Simulation summary

optB88-vdW//r²SCAN+rVV10 gives the reaction Mo(PhEt)2 → Mo(PhEt)* + PhEt* (Mo(PhEt)2 = bis(ethylbenzene)molybdenum) at a full inhibitor layer of butanethiol (bound by BuSH → C4H9S* + ½ H2; 5.6 per nm²) on clean TiN (100) facet (lateral cell area: 1.78 nm²) (remark: not checked against measurements; a structure isn't fully relaxed; from a constrained structure, not a true saddle; the inhibitors move aside, over an unknown barrier; the reference layer relaxed to a lower form) a transition-state energy (relative to the separated reactants) of 9.21 eV and a shift of the transition-state energy by the inhibitor (inhibited less uninhibited surface, each at its best site) of 9.37 eV.
HSE06 on r²SCAN geometries predicts that an In atom (with a share of the trapped electrons; neighbours O at 2.10, 2.18, 2.21 and 2.22 Å; nearest metal Ga at 2.91 Å; 4.66 Å from the defect) at interstitial H (charge -1; as a hydroxyl; nearest metals Ga at 2.4 Å, Zn at 2.5 Å, Ga at 2.8 Å, Ga at 2.9 Å and In at 3.0 Å) in amorphous oxide with a metal composition of In:Ga:Zn = 4:2:3 (remark: such values missed their lab check, which had only other elements; a learned potential made the glass; it may ionize in a larger cell; metals trap two of the electrons, and in HSE06 such forms are almost never as stable as charge +1; includes a lasting rearrangement of the glass; the sign means little, as η is near 1) has a quadrupole coupling C_Q of ¹¹⁵In of -310 MHz and a field-gradient asymmetry η of 0.99.